Simulation summary

Calculations on intermetallic Sc4AgZn(110) in P4/mmm (9.2 Å thick film) with DFT-HSE06 yield an electron work function of 3.1 eV. Calculations on intermetallic CoCu2Al4(11-20) in R-3m (4.1 Å thick film) with DFT-r2SCAN yield a surface energy γ of 1.4 J/m2. With DFT-PBEsol, we obtain for In_Sn (site 3 of 3) in lead tin sulfide (PbSnS2) in P1 (substituted fraction x = 1/6) an a of 4.101 angstrom, a unit-cell edge length b of 7.103 angstrom, a c-axis lattice parameter of 10.83 angstrom, a mean distance between the dopant and its 6 nearest neighbours of 2.804 angstrom and a per-atom volume change ΔV/V0 of -0.685 %. With DFT-r2SCAN, we obtain for CdHg5STe5 in Cm an a of 15.16 angstrom, a unit-cell edge length b of 4.579 angstrom and a c-axis lattice parameter of 12.87 angstrom. Calculations on intermetallic Ag3Cu2(110) in P4mm (4.0 Å thick film) with DFT-r2SCAN (remark: doubtful) yield a density of states N(E) averaged over approximately EF ± 0.2 eV of 0.235 states/eV per atom. With DFT-r2SCAN, we obtain for HfTi2N in Cmmm a density of states N(E) averaged over approximately EF ± 0.2 eV of 0.411 states/eV per atom and a Fermi-surface average of vF of 3.756 10⁵ m/s. With DFT-HSE06, we obtain for intermetallic Zr2Rh2InGa in Amm2 a computed E_gap of 0.0 eV. With DFT-r2SCAN, we obtain for Sc2AsSe in R-3m a density of states N(E) averaged over approximately EF ± 0.2 eV of 0.416 states/eV per atom and a Fermi-surface average of vF of 5.600 10⁵ m/s.